Calculated properties

When TlAsO3 (P-31c) is calculated with r²SCAN+rVV10 shifted to the HSE06 gap, the n(E ⊥ c) at 589 nm is 2.16 and the index of refraction for c-polarized light (589 nm) is 2.18.
We ran r²SCAN shifted to the HSE06 gap + spin-orbit coupling on AlReSi (P4/nmm) and found that its n(E ⊥ c) at 589 nm is 4.24 and its index of refraction for c-polarized light (589 nm) is 4.72.